hafnium phosphide Hf3P4 (P6_3mc) | r²SCAN+rVV10 | formation energy per atom: -1.15 eV/atom
TbInSiO5 (P2_1/c) | r2SCAN | formation energy per atom: -2.97 eV/atom
GeO2 (I-42d) | r2SCAN | formation energy per atom: -1.75 eV/atom [measured: GeO2 (phase not stated): formation enthalpy -580 kJ/mol (298 K)]
VPd5Cu2 intermetallic (P4/mmm) | r2SCAN | formation energy per atom: -0.21 eV/atom
Cu3Si2Bi3 (P1) | r²SCAN+rVV10 | formation energy per atom: 0.03 eV/atom
zinc iron vanadium oxide ZnFeVO5 (C2/c) | r²SCAN+U | formation energy per atom: -1.96 eV/atom
Ta2Zn4N (R-3m) | r2SCAN | formation energy per atom: -0.29 eV/atom
V2CuSn (P4/nmm) | r2SCAN | formation energy per atom: -0.01 eV/atom
palladium sulfide Pd2S (P-42_1c) | r²SCAN+rVV10 | formation energy per atom: -0.30 eV/atom
KAg(NO3)F (Imm2) | r2SCAN | formation energy per atom: -1.06 eV/atom
CoNi2Cu2 (R-3m) | r2SCAN | formation energy per atom: 0.01 eV/atom
zinc manganese tin oxide Zn2MnSnO6 (R3) | r²SCAN+U+rVV10 | formation energy per atom: -1.79 eV/atom
TiMoP2 (Imm2) | r2SCAN | formation energy per atom: -0.98 eV/atom
YScO3 (Ibca) | r²SCAN+rVV10 | formation energy per atom: -3.88 eV/atom
ZnNiTiO(PO4)2 (Pnma) | r²SCAN+U | formation energy per atom: -2.40 eV/atom
Mg3Au2Al5 intermetallic (P2_1/m) | r2SCAN | formation energy per atom: -0.26 eV/atom